Calculated properties

Compound  Space group  System  Method  Remark  Result
amorphous Ga-Zn oxide (Ga:Zn = 2:1)  -  O atom (bonded to 2 Ga and 1 Zn; 2.64 Å from the defect) at an O vacancy holding one H (charge +1; as H on metal; the missing O was bonded to 3 Ga; nearest metals Ga at 1.9 Å, Ga at 2.4 Å, Ga at 2.6 Å, Ga at 3.0 Å and Zn at 3.3 Å)  LAK on r²SCAN geometries  such values missed their lab check; a learned potential made the glass; includes a lasting rearrangement of the glass  ¹⁷O NMR quadrupolar coupling parameter C_Q 4.53 MHz
atomic Ru adsorbed on Ru(0001) precovered with 23.6 B per nm²  -  1.02 nm² cell  rev-vdW-DF2  this method missed its lab check on clean surfaces; the layer has a lower arrangement that the search missed; the search may have missed a lower arrangement of the layer  formation energy relative to Ru(s) -0.27 eV; change in adsorbate binding energy from the clean surface (positive = weakened, negative = strengthened) -1.61 eV
NEt3 adsorbed on amorphous Si2N2O with 1.7 NH2, 3.4 OH and 3.4 NH per nm²  -  molecular adsorption, coverage 0.85 nm⁻²  r²SCAN+rVV10  one small patch, and a learned potential made the glass; the surface is metastable, as it has a lower form  slab deformation energy 0.24 eV; molecular deformation energy on adsorption 0.04 eV; interaction energy of the deformed adsorbate and surface -1.14 eV; nonlocal dispersion contribution to the adsorption energy -0.44 eV
initially bare β-Si3N4(10-10), after replacing 0.8 N per nm² by 3 F each  -  reaction N(surface) + 3/2 F2(g) → 3 F(surface) + 1/2 N2(g), 1.32 nm² cell  rev-vdW-DF2//r²SCAN+rVV10  not checked against measurements; a rebuilt layer, which a real surface needn't reach  average reaction energy from zero to this coverage -15.86 eV
the reaction 2 Rh(Me-amd)(CO)2(g) + 9 AlH3(N(CH3)3)(g) → Rh2Al9(s) + 2 CH3NC(CH3)NCH2(g) + 9 N(CH3)3(g) + 4 CO(g) + 29/2 H2(g)  -  Me-amd: N,N'-dimethylacetamidinate  ωB97M-V with measured sublimation enthalpies and rev-vdW-DF2's formation energy of the solid  this method missed its lab check  ΔH_298K for the reaction -1.60 eV
MoO2Cl* → MoOCl* + O* on the Mo/N-terminated β-Mo2N(001) surface  -  -  optB88-vdW//rev-vdW-DF2  this method puts whole depositions too far uphill  reaction energy at infinite separation of the adsorbed species 0.24 eV
bare Co(0001)  -  F atom (in F4S; bonded to S, and to Co of the surface) of reacted SF6 (split into F4S (on Co) and 2 × F (on Co)), coverage 1.19 per nm²  RPBE ΔSCF on r²SCAN+rVV10 geometries  not checked against measurements; other products may be lower  F 1s XPS chemical shift referenced to F bonded to S in the free SF6 molecule after addition of the adsorbate-free surface's work function -5.32 eV
hexagonal silicon carbide  P63mc, no. 186  (0001) cleavage with H occupying interstitial sites on the fracture plane, 4H structure, 12.2 H/nm² = 1 H per 2D primitive cell, cell charge q = 0, cleaved across a 1.89 Å interlayer gap into one Si- and one C-terminated surface  r²SCAN  may depend on the slab's thickness; the guests by themselves already part the crystal  largest site magnetic moment with the two halves moved rigidly far apart 0.28 Bohr magnetons